DFT results

(21-31)-oriented B<sub>2</sub>BeO<sub>4</sub> surface (R-3, no. 148); r2SCAN meta-GGA; surface energy σ 1.52 J/m2
(210)-oriented full-Heusler AlMn<sub>2</sub>Ti surface; r2SCAN meta-GGA; surface energy σ 1.87 J/m2
tantalum nickel boride TaNiB (Pnma, no. 62), (112)-oriented surface, NM calculation; r2SCAN meta-GGA; surface energy σ 3.28 J/m2
Nb2V5O10 (P-1), (1-20) surface; r2SCAN meta-GGA; surface energy σ 1.14 J/m2
Nb2V3Ge (R-3m), (10-11) surface; GGA-PBEsol; surface energy σ 2.51 J/m2
(001)-oriented Cl<sub>6</sub>I<sub>6</sub>K<sub>2</sub>Pt<sub>3</sub>Ti surface (C2/m, no. 12); r2SCAN meta-GGA; surface energy σ 0.03 J/m2
Rb2HgP (R-3m), (0001) surface; r2SCAN meta-GGA; surface energy σ 0.19 J/m2
(010)-oriented Cs<sub>4</sub>N<sub>10</sub>O surface (C2, no. 5); r²SCAN+rVV10 (remark: perhaps lowered by a distortion); surface energy σ 0.35 J/m2
cerium manganese iron boride CeMnFeB<sub>6</sub> (Pbam, no. 55), (311)-oriented surface; r2SCAN meta-GGA; surface energy σ 2.05 J/m2
(10-11)-oriented Cr<sub>2</sub>F<sub>9</sub>InO<sub>3</sub>W<sub>2</sub> surface (R32, no. 155); r2SCAN meta-GGA (remark: may be polar); surface energy σ 0.77 J/m2
Co-Ga compound CoGa<sub>2</sub> (P4/mmm, no. 123), (101)-oriented surface; r2SCAN meta-GGA; surface energy σ 1.53 J/m2
Ti8Fe16AlSi7 (Fm-3m), (111) surface, no spin; r2SCAN meta-GGA; surface energy σ 3.47 J/m2
(111)-oriented S<sub>4</sub>SiV<sub>2</sub> surface (Fd-3m, no. 227); r2SCAN meta-GGA (remark: may be polar); surface energy σ 0.91 J/m2
(101)-oriented BIr<sub>5</sub>RhScSn surface (Imm2, no. 44); r2SCAN meta-GGA; surface energy σ 2.24 J/m2
Y6ZnGe2S14 (P3), (20-21) surface; r2SCAN meta-GGA; surface energy σ 0.65 J/m2
metaboric acid (HBO<sub>2</sub>) (Pca2<sub>1</sub>, no. 29), (100)-oriented surface; r2SCAN meta-GGA; surface energy σ 0.27 J/m2
(113)-oriented B<sub>2</sub>C<sub>2</sub>Mo<sub>3</sub>Zr surface (Amm2, no. 38); r2SCAN meta-GGA; surface energy σ 2.50 J/m2
La3MoO6 (R-3), (21-31) surface; r²SCAN+U; surface energy σ 1.00 J/m2
Sc3RuC4 (Immm), (001) surface; r2SCAN meta-GGA; surface energy σ 1.90 J/m2
Ho2In3 (P4/m), (121) surface; r2SCAN meta-GGA; surface energy σ 0.91 J/m2
MgZrIrAl (F-43m), (111) surface; r2SCAN meta-GGA (remark: may be polar); surface energy σ 1.85 J/m2
Ti-V-Mn compound Ti<sub>2</sub>VMn (Fm-3m, no. 225), (331)-oriented surface; r2SCAN meta-GGA; surface energy σ 2.04 J/m2
(213)-oriented Cl<sub>4</sub>Rb<sub>2</sub>S surface (I4/mmm, no. 139); r²SCAN+rVV10; surface energy σ 0.19 J/m2
manganese aluminum antimonide Mn<sub>6</sub>AlSb (P4/mmm, no. 123), (112)-oriented surface; r2SCAN meta-GGA; surface energy σ 1.21 J/m2